Simulation summary

- rhombohedral BiInGa<sub>2</sub>O<sub>6</sub> in R3: DFT (PBE) E<sub>f</sub> -1.53 eV/atom
- tetragonal Sn<sub>3</sub>C<sub>2</sub>Ge in I-4m2: PET-MAD-S 1.6 (machine-learned potential) E<sub>f</sub> 0.66 eV/atom
- tetragonal Y<sub>2</sub>Al<sub>5</sub>GaN<sub>8</sub> in P4/mmm: DFT (PBEsol) E<sub>f</sub> -1.03 eV/atom
- tetragonal Mg<sub>2</sub>SnSiN<sub>4</sub> in I-4: DFT (PBE) (remark: doubtful: it includes the strain energy of another functional's geometry) E<sub>f</sub> -0.71 eV/atom
- SnPtS<sub>2</sub>Se<sub>2</sub>, sheet: DFT-LDA (remark: doubtful: it includes the strain energy of another functional's geometry) E<sub>f</sub> -0.41 eV/atom
- cubic NiRu<sub>3</sub>Si<sub>8</sub> in Pm-3m: PET-OMat-S (machine-learned potential) E<sub>f</sub> -0.32 eV/atom
- orthorhombic LaBiAl<sub>2</sub>O<sub>6</sub> in Imm2: DFT (PBE) (remark: doubtful: it includes the strain energy of another functional's geometry) E<sub>f</sub> -2.70 eV/atom
- Ca2LaTaO6 in I4/m: DFT (PBEsol) E<sub>f</sub> -3.08 eV/atom
- cubic Sr<sub>2</sub>TiSnO<sub>6</sub> in Fm-3m: DFT (PBEsol) E<sub>f</sub> -2.80 eV/atom
- trigonal TaSi<sub>3</sub>C<sub>2</sub>Ge<sub>2</sub> in P3m1: DFT-LDA E<sub>f</sub> 0.18 eV/atom
- tetragonal Fe<sub>3</sub>Co<sub>2</sub>Ni<sub>7</sub> in P-4m2: PW91 (remark: doubtful: it includes the strain energy of another functional's geometry) E<sub>f</sub> -0.07 eV/atom
- orthorhombic K<sub>2</sub>Se<sub>5</sub> in P2<sub>1</sub>2<sub>1</sub>2<sub>1</sub>: DFT (PBE) E<sub>f</sub> -0.58 eV/atom
- SnGeO<sub>2</sub>, sheet: DFT-LDA (remark: doubtful: it includes the strain energy of another functional's geometry) E<sub>f</sub> -1.31 eV/atom
- tetragonal Pb<sub>2</sub>GeSiO<sub>8</sub> in I-4: r2SCAN meta-GGA E<sub>f</sub> -1.62 eV/atom
- hexagonal MoC in P6<sub>3</sub>/mmc: DFT (PBEsol) E<sub>f</sub> -0.12 eV/atom; vs measured: MoC (phase not stated): formation enthalpy -8.368 kJ/mol, or -0.04336 eV/atom (298 K)
- orthorhombic Sr<sub>3</sub>Ni<sub>6</sub>P<sub>2</sub>Sb<sub>4</sub> in Immm: DFT (PBE) E<sub>f</sub> -0.62 eV/atom